## orthorhombic NbZrSi2 [Pmmm], at p = 10 GPa
PBE results
density of states within about 0.2 eV of the Fermi energy: 0.544 states/eV per atom

## CdHgSSe [P3m1]
PBE+D3 results
Hill shear modulus: 12.27 GPa
Hill-averaged Young's modulus: 34.58 GPa
elastic stiffness constant C11: 83.74 GPa
elastic stiffness constant C12: 59.18 GPa
elastic stiffness constant C13: 48.96 GPa

## PTeBiSe2, atomically thin sheet
r²SCAN results
remark: doubtful
ionization energy: 4.9 eV

## orthorhombic Al3CuNiRu3 [Amm2], (001) biaxial strain, ε = +1%
PBE results
density of states within about 0.2 eV of the Fermi energy: 0.945 states/eV per atom
strain energy: 2.820 meV per atom
average in-plane stress (tensile positive): 3.414 GPa